Calculated properties

Q: What does HISS give for an As dangling bond (backed by one As, one Ga and one In) with added O near the interface of Al2O3 on As-terminated In0.5Ga0.5As(001) (0.9 Å into the In0.5Ga0.5As from interface 1, the upper As-terminated (001) face of In0.5Ga0.5As against Al2O3) (remark: one site in one model; a metastable level in HSE06; a lower structure may be missing; the passivant also bonds to other atoms; the passivant doesn't stay bonded at the defect; the defect moves or rebonds away from this site; the same calculation in HSE06 missed its lab check)?
A: The E(-1/-2) − E_V, with E_V of In0.5Ga0.5As is 0.52 eV.

Task: estimate the r2SCAN on HSE06 geometries result for a defect pair of a titanium dopant on a hafnium site and a lanthanum dopant on a hafnium site in HfZrO4 (No. 7) (polar orthorhombic phase, Hf and Zr in alternate (001) planes, charge 0, spin 1/2, about C1 symmetry, nucleus: Ti with 7 O at 1.86 to 2.40 Å, part of the defect, 2.16 Å from the atom with the most spin) (remark: transition-metal guests' couplings missed their lab check; a lower, rearranged state exists; the orbital term is left out, and may be large; in a test radical the isotropic part was over 25% off the all-electron value).
Answer: dipolar hyperfine constant T for ⁴⁷Ti (A∥ = a_iso + 2T) 0.18 MHz

Task: estimate the DFT-r2SCAN result for B bound to a monovacancy in cubic Ta (No. 229) (remark: not checked against measurements).
Answer: common logarithm of the vacancy content per matrix atom that puts half of the B in B–vacancy complexes at 100 °C -17.7, common logarithm of the vacancy content per matrix atom that puts half of the B in B–vacancy complexes at 400 °C -10.5 and common logarithm of the vacancy content per matrix atom that puts half of the B in B–vacancy complexes at 800 °C -7.2

Task: estimate the r2SCAN+rVV10 result for the etch step (*C)CH3 + H(g) → *C• + CH4(g) (H• breaking the last C-C back bond; once the site has reacted with 2 H2) on diamond(100)-(2×1), with one H on each dimer atom (1.01 nm² cell).
Answer: ΔE_ZPE for the barrier measured from the adsorbed state -0.03 eV, ZPE correction to E_TS (referenced to separated reactants) 0.00 eV, ZPVE correction to the adsorption energy before reaction 0.02 eV and ΔE_ZPE for the reaction, from isolated reactants to isolated products 0.08 eV

Task: estimate the DFT-PBEsol result for a cluster of 2 Mg atoms on the clean W termination of WC(0001) (not reacted with the substrate) (remark: the same calculation in r2SCAN+rVV10 missed its lab check; the heaped form may be barely stable, or a saddle).
Answer: energy change on going from the flat-lying to the heaped or upright form 1.55 eV

Task: estimate the RPBE ΔSCF on r2SCAN+rVV10 geometries result for a Si atom (in CH3Cl2Si; bonded to C and 2 Cl, and to Si of the surface) of reacted SiMeCl3 (split into CH3Cl2Si (on Si and Ti) and Cl (on Ti)) on bare C54-TiSi2(001) (coverage 0.64 per nm²) (remark: its lab check passed, but had no case like this; the thin slab distorts; the surface is metastable, as it has a lower form; other products may be lower).
Answer: Si 2p3/2 core-level binding energy (CLBE, Fermi-level reference, aligned to one measured peak) 101.61 eV and ΔBE(Si 2p3/2) vs. the substrate peak 2.53 eV

Q: What does DFT-r2SCAN give for a silicon dopant on a germanium site in alpha-quartz GeO2 (No. 152) (charge 0, C2 symmetry, local vibrational mode: the 10th highest of 10, in a phonon gap)?
A: The modal KE fraction (nearby Ge, 2nd highest value of 4) is 0.04, the fractional contribution of a nearby germanium atom to the kinetic energy of the mode (3rd highest of 4 such contributions) is 0.03 and the mode kinetic energy fraction on the 4th-largest contributor of 4 nearby Ge atoms is 0.03.

Task: estimate the LAK on r2SCAN geometries result for an In atom (bonded to 5 O; 3.89 Å from the defect) at interstitial H (charge -1; as a hydroxyl; nearest metals In at 2.4 Å, In at 2.5 Å, In at 2.7 Å, In at 2.9 Å and Ga at 3.2 Å) in amorphous mixed oxide of indium, gallium and zinc in the atomic proportions 10:1:1 (remark: such values missed their lab check, which had only other elements; a learned potential made the glass; it may ionize in a larger cell; metals trap two of the electrons, and in HSE06 such forms are almost never as stable as charge +1; includes a lasting rearrangement of the glass).
Answer: ¹¹⁵In quadrupolar coupling constant C_Q 335 MHz

Q: What does PBEsol ΔSCF on r2SCAN+rVV10 geometries give for a surface O atom (bonded to 2 Hf; level with the adsorbate-free surface's top heavy atom) beside reacted Cl2 (split into Cl (on Hf) and Cl (on O)) on clean monoclinic HfO2(001) surface (coverage = 0.95/nm2) (remark: its lab check passed, but had no case like this; the surface is metastable, as it has a lower form; other products may be lower)?
A: The O 1s BE (vs. E_vac of the adsorbate-free surface, one-point calibration to experiment) is 535.21 eV and the ΔBE(O 1s) vs. the substrate peak is -0.97 eV.

Task: estimate the r2SCAN+rVV10 result for Hf0.5Zr0.5O2 in the antipolar Pbca structure with a cation-site Ce doping level of 12.5% (epitaxial constraint: polar phase (001), biaxial strain -2%, orientation of lowest energy for this phase, 1 SQS, Hf14Zr14Ce4O64) (remark: not checked against measurements).
Answer: shortest edge length of the pseudo-cubic unit cell 4.991 angstrom, b_pc (a_pc ≤ b_pc ≤ c_pc) 5.183 angstrom and max(a_pc, b_pc, c_pc) 5.289 angstrom

Task: estimate the r2SCAN+rVV10 result for the reaction O-H* + V(NMe2)4 → O-V(NMe2)3* + HNMe2 (first ligand exchange) on hydroxylated alpha-Al2O3 (0001) surface with 15.3 bridging OH groups per square nanometre (1.37 nm² supercell) (remark: this method missed its lab check on barriers).
Answer: E_a (relative to the adsorbed state) 1.18 eV, energy of the transition state above the separated reactants 0.37 eV, ΔE‡_rev (adsorbed products) 1.70 eV and overall activation energy, largest rise from any state to a later one, with desorption included 1.18 eV

Q: What does r2SCAN+rVV10//rev-vdW-DF2 give for the reaction cyclo[CH(SiCl)CHCHCHCH]* → (Cp)* + SiCl* on Sc/Si-terminated ScSi(010) (axes c < a < b) (remark: not checked against measurements; a bond is so stretched that an adsorbate may be little more than its pieces)?
A: The Δ_rE for separately adsorbed species is -2.20 eV.

Q: What does harmonic transition-state theory on r2SCAN+rVV10//rev-vdW-DF2 give for the reaction Cu(cod)* → Cu* + cod* on Al/Cu-terminated θ-CuAl2(101) (cod: 1,5-cyclooctadiene) (remark: the same calculation in rev-vdW-DF2 missed its lab check on barriers; the saddle has no imaginary mode on a rigid slab; an earlier saddle may be higher)?
A: The base-10 logarithm of the forward reaction rate constant in s⁻¹ at 200 °C is 10.9, the base-10 logarithm of the forward reaction rate constant in s⁻¹ at 300 °C is 11.2, the base-10 logarithm of the forward reaction rate constant in s⁻¹ at 400 °C is 11.4 and the log10 of the reverse rate coefficient in s⁻¹ per surface site at 300 °C, for unit coverages of the reacting species is 11.9.

Q: What does PBE0-D3(BJ)//ωB97X-D3(BJ) give for the gas-phase protolysis PtHF5 + H2 → PtH2F4 + HF (remark: the same calculation in ωB97M-V missed its lab check on transition metals' reaction enthalpies; a species has a lower, rearranged form; strong spin-orbit coupling is left out)?
A: The molar reaction enthalpy Δ_rH at T = 298 K is -450.8 kJ mol⁻¹.

Task: estimate the harmonic transition-state theory on r2SCAN+rVV10//rev-vdW-DF2 result for the reaction Ru(chd)(CO)3* → Ru(chd)(CO)2* + CO* on Al-terminated RuAl(100) precovered with 1.2 chd per nm² (1.61 nm² cell, chd: 1,3-cyclohexadiene) (remark: the same calculation in rev-vdW-DF2 missed its lab check on clean surfaces' barriers; the saddle has no imaginary mode on a rigid slab; any barrier to entering the layer is left out; DFT didn't follow the whole path; may be too fast, as any rise to the separated fragments isn't counted).
Answer: log10 γ (reaction probability per gas-phase collision with the surface, no blocking by the layer, 300 °C) -3.4

Q: What does DFT-r2SCAN give for the recoil ejection of ZnF from the surface of amorphous InGaZnO4 after 7.7 per nm² O-to-2 F replacements on the bare surface (kick along the outward normal to the group ZnF as a whole with ligands that it shared with its neighbours, which has 1 Zn-O, 3 Zn-F and 1 F-Ga bonds to the surface and whose Zn lies 1.01 Å below the highest atom, 1.16 nm² cell at 0 K) (remark: a learned potential made the glass)?
A: The initial length of the Zn–O bond to the surface is 1.98 angstrom, the average Zn-F bond length to the surface before the kick is 2.07 angstrom, the initial length of the F–Ga bond to the surface is 1.88 angstrom, the initial Zn-F bond length within the group is 1.98 angstrom, the initial net Bader charge of the group is 0.74 e and the q(Zn) of the kicked atom (Bader partitioning, before recoil) is 1.49 e.

Q: What does r2SCAN + Kubo-Greenwood on PBEsol geometries give for random substitution of iridium by iodine in cubic Ir (No. 225) (5.8 defects per 100 lattice sites, static lattice, directionally averaged)?
A: The electrical resistivity in the T → 0 limit is 30.6 micro-ohm cm and the ratio of residual resistivity ρ_0 to defect content is 5.3 μΩ cm per % of sites.

Q: What does DFT-HSE06 give for a Sb-for-Si substitution at a Si dangling bond whose Si is back-bonded to two C and one N, near the nitrided SiO2/4H-SiC(11-20) interface (distance 0.7 Å from interface 1 into 4H-SiC) (remark: one site in one model; its depth differs with its charge)?
A: The total spin moment in charge state -2 is 0.00 μB, the shortest bond length of the Sb atom, to N, charge state -2 is 2.151 angstrom and the Q(Sb) from IAO analysis, charge state -2 is 0.25 e.

Q: What does HSE06 on r2SCAN+rVV10 geometries give for a vertical stack of monolayer PtSe2 (top) and polar monolayer CuBiP2S6 (bottom) (√3×√3/1×1 supercell, twist angle 30°, polar layer strained to match, its polarization pointing toward PtSe2, which is on its Cu side) (remark: not checked against measurements)?
A: The valence band maximum relative to the vacuum above (at 0.24 of the way from Γ to K in the supercell's folded zone) is -6.103 eV, the contribution of layer 1 from the bottom to the valence band maximum is 20 %, the contribution of layer 2 from the bottom to the valence band maximum is 80 %, the conduction band minimum relative to the vacuum above (at 0.71 of the way from Γ to K in the supercell's folded zone) is -4.162 eV, the fraction of the CBM state localized on layer 1 from the bottom is 6 % and the fraction of the CBM state localized on layer 2 from the bottom is 94 %.

Q: What does LAK on r2SCAN geometries give for InGaZnO4 (R3m) with Lu on 6.25% of the In sites (7.7×10²⁰ cm⁻³) (crystal with Ga and Zn in separate layers, periodic array of neutral dopants, at the undoped r2SCAN lattice, no spin-orbit coupling) (remark: not checked against measurements)?
A: The free-carrier-to-dopant ratio n_free/N_dop (carriers in host bands) is 0.00.

Q: What does HSE06-D3(BJ)//r2SCAN+rVV10 give for the ligand transfer Cl* + SiI(CH3)3 → I* + SiCl(CH3)3, which hands I to a top Mg atom (originally bonded to 5 Cl) on (10-14) MgCl2 (1.56 nm² supercell) (remark: r2SCAN+rVV10 missed its lab check on barriers)?
A: The activation energy E_a, referenced to the adsorbed state is 1.19 eV, the ΔE_TS (relative to the separated reactants) is 0.43 eV and the barrier for the reverse step, starting from the adsorbed products is 0.62 eV.

Q: What does HISS give for P on Al's site in wurtzite AlN (P63mc) (net spin 1 μB at charge -3 and 0 μB at charge -4) (remark: one charge is never the lowest (negative U); an unsure charge correction; such values missed their lab check)?
A: The E(q = -3, R_eq of q = -4) − E(q = -3, R_eq of q = -3) is 0.91 eV, the dimensionless Huang–Rhys coupling constant S for the defect relaxing in charge state -3 from its charge -4 geometry is 15, the effective harmonic phonon energy of the q = -3 potential energy curve in the -3/-4 configuration coordinate diagram is 53 meV, the E(q = -4, R_eq of q = -3) − E(q = -4, R_eq of q = -4) is 0.97 eV, the dimensionless Huang–Rhys coupling constant S for the defect relaxing in charge state -4 from its charge -3 geometry is 16 and the effective harmonic phonon energy of the q = -4 potential energy curve in the -3/-4 configuration coordinate diagram is 55 meV.

Task: estimate the r2SCAN molecular dynamics result for the recoil ejection of In from the surface of pristine (110) facet of InP (In atom 0.64 Å below the topmost atom, with 3 In-P bonds to the surface, 6.812 eV recoil along the outward surface normal, 1.47 nm² cell, 0 K, single trajectory).
Answer: height gained by the indium atom after 16.02 fs 0.53 angstrom, height gained by the indium atom after 33.39 fs 1.07 angstrom, height gained by the indium atom after 49.52 fs 1.51 angstrom, height gained by the indium atom after 71 fs 2.05 angstrom, height gained by the indium atom after 93.94 fs 2.59 angstrom and height gained by the indium atom after 114.25 fs 3.03 angstrom

Task: estimate the r2SCAN+rVV10 result for the reaction Si-O + NH3 → Si-NH2 + H-O of one molecule with one Si-O bond in amorphous Zn2SiO4 (at one 1.63 Å bond picked as typical, with the attacked Si bonded to 4 O, and the leaving O to 1 Si and 2 Zn at angles of 124° and 129° to the bond, with the molecule beside it, before it reacts) (remark: a learned potential made the glass; other bonds change too).
Answer: distance between the attacked Si and the leaving O 1.66 angstrom, distance between the attacked Si and the N of the molecule 2.94 angstrom, distance of the transferred hydrogen atom from the molecule's nitrogen atom 1.02 angstrom and d(O_leaving–H_transferred) 1.82 angstrom